NaBiTi2O6 (P4mm) | LAK (remark: doubtful) | effective mass of electrons 0.95 m0